crystal, symmetry, case, theory, remark, result
decomposition of CH₂CHCCH* into CHCHCCH* and H* over the Mo/Si-terminated (110) facet of MoSi₂ in its tetragonal phase, -, -, harmonic transition-state theory on RPBE//rev-vdW-DF2, -, "log10 of the forward rate constant in s⁻¹ at 200 °C 7.9; log10 of the forward rate constant in s⁻¹ at 300 °C 8.9; log10 of the forward rate constant in s⁻¹ at 400 °C 9.6; lg(k_rev/s⁻¹) at 300 °C, site-normalised, unit coverages 9.3; common logarithm of the reaction probability per molecule striking the surface from the gas at 300 °C 0.0"
amorphous In-Ga-Zn oxide (In:Ga:Zn = 2:1:3), -, "O atom (neighbours Ga at 1.92 Å (which has 4 O), In at 2.19 Å (6 O), In at 2.21 Å (5 O), In at 2.43 Å (6 O); 2.69 Å from the defect) at an O vacancy (charge +2; the missing O was bonded to 3 In and 1 Zn; nearest metals In at 2.2 Å, Zn at 2.4 Å, In at 2.4 Å, In at 2.5 Å and Zn at 2.8 Å), 1 eV broadening, energy scale calibrated to ZnO's measured peak", r2SCAN with a full core hole, such values missed their lab check; a learned potential made the glass, oxygen K-edge XAS onset (0.25 Mb cross-section threshold) 532.00 eV; centre of gravity of the oxygen K-edge X-ray absorption spectrum over 528–548 eV 538.12 eV; location of the 1st of 2 maxima in the O K-edge absorption cross-section 533.8 eV; energy of the 2nd of 2 maxima in the oxygen K-edge X-ray absorption spectrum 538.4 eV
reaction Si₃H₈* → SiH₃SiH₂* + SiH₃* on Si-terminated NbSi₂(10-12) precovered with 7.8 CH₃ per nm², -, 1.53 nm² cell, rev-vdW-DF2, "this method missed its lab check on clean surfaces' barriers; the surface itself rearranges; the layer rearranges into a higher form than its reference, and a lower one may exist; the saddle has no imaginary mode on a rigid slab; may include a further rebuilding of the surface; further bonds break past the saddle", reverse activation barrier from the separately adsorbed products 1.66 eV
"β-Si₃N₄(0001) (6.0 NH₂/nm², 6.0 NH/nm²)", -, "N atom (in a molecule with no bond to the surface; bonded to 2 C and Zr; accepting an H bond from N; one of 4 alike) of intact adsorbed Zr(NEtMe)4, coverage 0.67 per nm²", r2SCAN+rVV10, -, d_min(N–C) 1.45 Å; max. N-C bond distance 1.46 Å; interatomic distance between bonded N and Zr atoms 2.07 Å; H···A distance as acceptor A in N–H···A 2.39 Å; vertical offset Δz from the highest non-H atom of the pre-adsorption surface 3.0 Å
wurtzite ZnO co-doped with Li (16.7% of cation sites) and Al (16.7% of cation sites), -, "stress-free, one quasi-random Zn32Li8Al8O48 cell, uniform polarization reversal through the layered hexagonal structure", PBEsol, the same calculation in r2SCAN+rVV10 missed its lab check; real films switch at far lower fields, "Ec,int from the path's maximum slope, forward direction 14.2 MV/cm; ideal coercive field from the steepest point of the switching energy profile, backward 16.3 MV/cm"
HfSiO4, I41/amd, "Si on Hf's site next to interstitial H, charge +1", r2SCAN, such values missed their lab check; the frozen core may make Si's shifts 10 to 20% too large, "Si 2p binding energy shift relative to defect-free bulk in the initial-state approximation (single atom 1.3 Å from the defect centre) 2.86 eV; Si 2p binding energy shift relative to defect-free bulk in the initial-state approximation (single atom 2.9 Å from the defect centre) -0.26 eV; initial-state Si 2p core-level binding-energy shift relative to the perfect crystal (single atom 3.3 Å from the defect center, lower value of the 2 inequivalent sites at that distance) 0.43 eV; Si 2p BE(defective) − BE(pristine), initial state only, single atom, higher-valued of 2 kinds of site at 3.3 Å from the defect centre 0.76 eV; Si 2p binding energy shift relative to defect-free bulk in the initial-state approximation (single atom 3.8 Å from the defect centre) 0.83 eV"
Al-doped wurtzite CdSe (P6₃mc) with Al on 1.39% of the Cd sites (2.4×10²⁰ cm⁻³), -, "periodic array of neutral dopants, at the undoped r2SCAN+rVV10 lattice, site symmetry 3m", r2SCAN, not checked against measurements, average bond length around Al 2.422 Å; smallest interatomic separation between Al and its nearest neighbors (NN) 2.421 Å; longest Al nearest-neighbor bond length 2.424 Å; off-centre displacement of aluminum 0.00 Å; mean NN distance dNN of the replaced atom (undoped host) 2.642 Å
reactant-complex minimum on the gas-phase potential energy surface for the oxidative addition RhCl(CO) + H₂S → RhH(SH)Cl(CO), -, triplet, PW6B95-D3(BJ)//ωB97X-D3(BJ), not checked against measurements, "H_rel (298 K, separated reactants as zero) -62.0 kJ mol⁻¹"
gas-phase abstraction MoH2(EtCp)2 + OH → MoH2(cyclo[C(CHCH3)CHCHCHCH])(EtCp) + H2O, -, -, ωB97X-D3(BJ), -, "q_Mo (Hirshfeld, product 1) 0.36 e; d(O–H) of the new bond in the second product 0.96 Å; MBO of the newly formed O–H bond in product 2 1.00; Hirshfeld partial charge q(O) in the second product -0.33 e"
single Mg adatom on 1L h-BN, -, unreacted with the surface, r2SCAN+rVV10, this method missed its lab check, "−E_ads, relative to the free atom (positive for stable adsorption) 0.14 eV"
gas-phase ligand-exchange reaction RuH(O)F₃ + BH₃ → RuH₂(O)F₂ + BH₂F, -, -, r2SCAN-D4//ωB97X-D3(BJ), "not checked against measurements; a species has a lower, rearranged form", activation enthalpy ΔH‡ at 298 K for the singlet pathway from isolated reactants -15.8 kJ mol⁻¹
Y/Al co-doped BaTiO₃ perovskite (1 Y replacing Ba and 1 Al replacing Ti per 8 f.u.), -, "one quasi-random cell, stress-free, space group Cm, pseudocubic axes a ≤ b ≤ c, single domain at 0 K and fixed strain", PBEsol, "the same calculation in r2SCAN+rVV10 missed its lab check; the cell is polar, so this may be a frozen ferroelectric's response", static relative permittivity εr (lowest principal value) 38.4; intermediate principal static dielectric constant 124; highest principal value of the static permittivity tensor 178
the second transition state in the aqueous cleavage of the Si-O bond of Si(CH3)(OH)2-OSiH3 (a cluster model of a low-k organosilicate) by acetic acid, -, "3 further explicit waters, etchant at 1 mol/L, associative path; at this point: Si-O breaks", ωB97M-V/SMD//B3LYP-D4, -, Wiberg bond index of the Si–O bond to the leaving group 0.15; IAO charge on the central Si atom 1.81 e; partial charge on the leaving oxygen from intrinsic atomic orbital analysis -0.88 e
substitutional W at the Ni site 4.3 Å below the Al-terminated NiAl(100) surface, -, -, BEEF-vdW on rescaled rev-vdW-DF2 geometries, the same calculation in rev-vdW-DF2 missed its lab check on pure metals; the clean slab may be magnetic, E_f(W_Ni) vs. solid W and FM bulk Ni 2.55 eV
lone H adatom on an octahedrally coordinated (1T) PtSe₂ monolayer, -, -, transition-state theory on r2SCAN+rVV10, "this method missed its lab check on barriers; the prefactor is assumed, and may be tenfold off", single-path hopping rate in the most favourable direction at 25 °C 3300 s⁻¹; single-path hopping rate in the most favourable direction at 100 °C 300000 s⁻¹; single-path hopping rate in the most favourable direction at 250 °C 5.6e+07 s⁻¹; single-path hopping rate in the most favourable direction at 400 °C 1.1e+09 s⁻¹
bare (10-10) face of AlN, -, "surface Al atom (bonded to 3 N, and to Cl of the adsorbate; level with the adsorbate-free surface's top heavy atom; Al-N 1.78 to 1.90 Å, Al-adsorbate Cl 2.29 Å; one of 2 alike) beside intact adsorbed TaCl5, coverage 1.08 per nm²", r2SCAN on r2SCAN+rVV10 geometries, "partly dissociated, with a bond stretched by over 18%; at best metastable, as a reacted form is lower", ground-state Bader charge of Al 2.38 e; Bader charge of Al with the core hole (hole charge included) 2.62 e
N substituting for O near the a-Al₂O₃/a-InGaZnO₄ interface, -, "1.8 Å into the amorphous InGaZnO4 from interface 2, at a site bonded to 2 In + 2 Zn", r2SCAN, one site in one model; a metastable level in HSE06; the glass itself may hold the carrier; the same calculation in HSE06 missed its lab check, (+1/0) charge transition level above the VBM of amorphous InGaZnO₄ 0.54 eV; (0/-1) charge transition level above the VBM of amorphous InGaZnO₄ 0.82 eV
surface reaction SiH₄_ad → SiH₃_ad + H_ad on Si-terminated TaSi₂(10-12) in the presence of 17.7 coadsorbed Ta per nm², -, 1.53 nm² cell, harmonic transition-state theory on r2SCAN+rVV10//rev-vdW-DF2, the same calculation in rev-vdW-DF2 missed its lab check on clean surfaces' barriers; an adsorbed state may be short-lived; it may split as it lands; the layer has a lower arrangement that the search missed, log10 of the forward rate constant in s⁻¹ at 200 °C 13.0; log10 of the forward rate constant in s⁻¹ at 300 °C 13.1; log10 of the forward rate constant in s⁻¹ at 400 °C 13.1
"Br-adsorbed Ru(10-10) (θ = 1.1 Br/nm², initially adsorbate-free surface)", -, 0.92 nm² cell, r2SCAN+rVV10, from a provisional projection; r2SCAN+rVV10's magnetism here may be an artefact, "mean Br-Ru ICOHP for added Br bonded to 2 Ru -2.29 eV; mean ICOBI per Br–Ru bond, added Br with 2 Ru neighbors 0.38"
titanium carbosilicide, No. 194, substitutional Rh impurity at the Si site, r2SCAN, -, "Bader charge on Rh -1.27 e; Rh site moment, m(Rh) 0 μB; V_rel 6.4 Å³; nearest Rh–Si separation 2.70 Å; nearest Rh–Ti separation 2.76 Å"
the reaction AlH2(dmap)* → AlH2* + dmap* on Al/Cu-terminated θ-CuAl2(101), -, dmap: 1-dimethylamino-2-propoxide, r2SCAN+rVV10//rev-vdW-DF2, "the same calculation in rev-vdW-DF2 missed its lab check; the barrier may be far too high, as the path may not begin at the reactant's lowest pose; DFT didn't follow the whole path", apparent activation energy relative to the gas-phase reactant -1.03 eV
gas-phase oxidative addition Ru(cymene) + Si2H6 → Ru(cymene)(SiH3)2, -, cymene: p-cymene, ωB97X-D3(BJ), "a species has a lower, rearranged form; a species is a high-lying triplet, not what would really form", Hirshfeld charge at the Ru center of the product 0.16 e
amorphous indium zinc oxide with an atomic In:Zn ratio of 1:2, -, "In atom (bonded to 5 O; to 6 O without the defect; 3.77 Å from the defect) at interstitial H (charge -1; as a hydroxyl; nearest metals Zn at 2.2 Å, Zn at 2.4 Å, Zn at 2.5 Å, In at 2.7 Å and In at 2.7 Å)", r2SCAN, "such values missed their lab check, which had only other elements; a learned potential made the glass; metals trap two of the electrons, and in HSE06 such forms are almost never as stable as charge +1; includes a lasting rearrangement of the glass", C_Q(¹¹⁵In) 200 MHz; electric field gradient asymmetry parameter 0.41
α-cristobalite SiO2(101) with 4.9 single silanols per nm², -, "Ta atom (in Cl3H2NTa; bonded to N and 3 Cl, and to 2 O of the surface) of the adsorbed product of the step O-TaCl4* + NH3 → O-TaCl3(NH2)* + HCl (earlier: TaCl5 binds at O-H and loses Cl as HCl), coverage 0.61 per nm²", PBEsol ΔSCF on r2SCAN+rVV10 geometries, "its lab check passed, but had no case like this; its calibration, in a metal, may not carry over; the product may have lower forms; less sure for a transition metal in a compound", binding energy Eb of the tantalum 4f7/2 level with respect to the vacuum level of the surface without adsorbates (calibrated to one measured line) 32.08 eV
H₂O₂ oxidation of the Ge–Ge linkage of GeH₂(GeH₃)-GeH₃ (a molecular model of germanium) in water, -, "3 further explicit waters, etchant at 1 mol/L, one-step oxidation", ωB97M-V/C-PCM//B3LYP-D4, this method missed its lab check, "GTS − G_reactants (separated reactants) for making 2 Ge-O bonds and breaking Ge-Ge and O-O, at 25 °C 180.3 kJ mol⁻¹"
IrCl(CO)₃ + H₂O₂ → Ir(OOH)(CO)₃ + HCl (gas-phase protonolysis), -, -, transition-state theory with Eckart tunneling on PW6B95-D3(BJ)//ωB97X-D3(BJ), the same calculation in ωB97M-V missed its lab check on rates, log₁₀ of the second-order rate constant (cm³ molecule⁻¹ s⁻¹) in the infinite-pressure limit at 100 °C -23.7; log₁₀ of the second-order rate constant (cm³ molecule⁻¹ s⁻¹) in the infinite-pressure limit at 200 °C -21.9; log₁₀ of the second-order rate constant (cm³ molecule⁻¹ s⁻¹) in the infinite-pressure limit at 300 °C -20.6; log₁₀ of the second-order rate constant (cm³ molecule⁻¹ s⁻¹) in the infinite-pressure limit at 400 °C -19.7
amorphous oxide with a metal composition of In:Ga:Zn = 3:2:1, -, "O atom (neighbours Ga at 1.94 Å (which has 5 O), Ga at 2.08 Å (6 O), In at 2.14 Å (6 O), In at 2.29 Å (6 O)), defect-free, quenched sample 5, 1 eV broadening, energy scale calibrated to ZnO's measured peak", r2SCAN with half a core hole, such values missed their lab check; a learned potential made the glass, oxygen K-edge XAS onset (0.25 Mb cross-section threshold) 532.50 eV; centre of gravity of the oxygen K-edge X-ray absorption spectrum over 528–548 eV 538.91 eV; location of the 1st of 2 maxima in the O K-edge absorption cross-section 534.8 eV; energy of the 2nd of 2 maxima in the oxygen K-edge X-ray absorption spectrum 539.0 eV
amorphous SiCN:H with a hydrogen content of 21 at.% (simulation cell Si₄₆N₃₂C₂₆H₂₈), -, "reaction Si-H + HBr → Si-Br + H2 of one molecule with one Si-H bond, at one 1.49 Å bond picked for a low product, with the attacked Si bonded to 1 H, 2 N and 1 C, and the leaving H to 1 Si", transition-state theory on r2SCAN+rVV10, not checked against measurements; the glass is a bond-switching model; no tunnelling or back reaction, "log10 prefactor (s⁻¹, incl. ZPE term, 25 °C) 12.7; log10 prefactor (s⁻¹, incl. ZPE term, 400 °C) 12.5; log10 prefactor (s⁻¹, incl. ZPE term, 900 °C) 12.5"
O vacancy with added NH near the interface of SiO2 on Si0.75Ge0.25(001) strained to Si, -, 0.3 Å into the Si0.75Ge0.25 from interface 1, HSE06, one site in one model; not checked against measurements, "passivation energy with atoms taken from or released to N₂ and H₂ molecules, EF at mid-gap of Si₀.₇₅Ge₀.₂₅ (negative exothermic) -2.58 eV; passivation reaction energy (negative if exothermic) from NH3, releasing H2 (Fermi level at mid-gap of Si0.75Ge0.25) -1.47 eV"
monoclinic gallium sesquioxide, -, "substitutional Si impurity at the Ga site neighboring a substitutional Li impurity at the Ga site, charge 0, spin 1/2, on the Ga site with 4 O at a mean 1.84 Å and the Ga site with 4 O at a mean 1.84 Å, about C1 symmetry, nucleus: Ga with 4 O at 1.81 to 1.89 Å, 1.89 Å from the atom with the most spin", r2SCAN on HSE06 geometries, -, ⁶⁹Ga nuclear quadrupole coupling eQV_zz/h -22.7 MHz; ∫(ρ↑ − ρ↓) dV over the atom's Voronoi cell -0.007 electrons
P-stacked bilayer of GaSe-type AlTe on the sliding path AbbA/BccB → AbbA/CaaC, -, "sites lettered from the bottom, anions in capitals", r2SCAN+rVV10, not checked against measurements, monolayer 2D elastic constant C11 66.3 N/m; monolayer 2D elastic constant C12 15.8 N/m
clean Pd(111), -, "N atom (in C6H18N3Ti; bonded to 2 C and Ti, and to Pd of the surface; one of 2 alike) of the adsorbed product of the step Ti(NMe2)4 → Ti(NMe2)3* + NMe2*, coverage 0.95 per nm²", RPBE ΔSCF on r2SCAN+rVV10 geometries, not checked against measurements; the product may have lower forms, N 1s binding energy shift with respect to N bound to 2 C and one Ti in gas-phase TDMAT (work function of the adsorbate-free surface added) 0.40 eV